Calculated properties

low-density a-InGaZnO$_4$ model with ρ = 5.24 g·cm⁻³, 10 non-hydroxyl O atoms (those within 4 Å of the defect) at interstitial H (charge +1; as a hydroxyl; nearest metals In at 2.6 Å, In at 2.6 Å, In at 2.9 Å, Ga at 3.1 Å and In at 3.1 Å) by r²SCAN (remark: not checked against measurements; a learned potential made the glass; without the cell's charged background, about 0.2 eV higher per unit of positive charge) => mean initial-state chemical shift in O 1s binding energy with respect to the same sites in the defect-free host 0.11 eV